Simulation summary

| compound | symmetry | method | remark | ΔHf [eV per atom] |
|---|---|---|---|---|
| TiCrMn | I4mm | SCAN | doubtful: the reference from which the result counts may be unsound | -0.05 |